{"formula": "bare molybdenum(110) versus amorphous SiO2, OH coverage 4.1 nm⁻²", "case": "initial uptake of Mo(C6H6)2 after the inhibitor acetylacetone (enol) (100 Pa; a full layer wherever it stays), precursor partial pressure 10 Pa", "xc": "transition-state theory on rev-vdW-DF2//r2SCAN+rVV10 (no better than guessing on published processes)", "remark": "this method missed its lab check on sticking probabilities; first steps on ideal surfaces, not a film's selectivity; one patch of a glass that a learned potential made; the limits are for a further step that takes 1 s or no time; the slab has a lower form; this approach missed its lab check on selectivity; uptake on Mo(110) is rough; uptake on SiO2 may be too low", "lower estimate of log10 of the relative uptake rate, Mo(110) vs. SiO2, at T = 150 °C": -19.2, "lower estimate of log10 of the relative uptake rate, Mo(110) vs. SiO2, at T = 250 °C": -14.9, "lower estimate of log10 of the relative uptake rate, Mo(110) vs. SiO2, at T = 350 °C": -11.9, "upper limit of log10(R_Mo(110)/R_SiO2) for uptake at 150 °C": -15.8, "upper limit of log10(R_Mo(110)/R_SiO2) for uptake at 250 °C": -9.5, "upper limit of log10(R_Mo(110)/R_SiO2) for uptake at 350 °C": -5.2}